WIr8 (I4/mmm, No. 139), (001) surface plane, 7.7-Å-thick slab by vdW-DF3-opt1 → density of states within about 0.2 eV of the Fermi level 1.275 states/eV per atom
WCo2Ni, (100) film, ~9 Å thick ({110} of the parent tetragonal lattice) by hybrid DFT (HSE06) → density of states within about 0.2 eV of the Fermi level 0.706 states/eV per atom
V9Mo2 (C2/m), (110) surface, 11.9 Å film by DFT-PBEsol → density of states within about 0.2 eV of the Fermi level 1.345 states/eV per atom
MgLa2NbO6 (R-3, No. 148), (11-20) surface plane, 8.6-Å-thick slab by DFT-PBEsol → density of states within about 0.2 eV of the Fermi level 0.319 states/eV per atom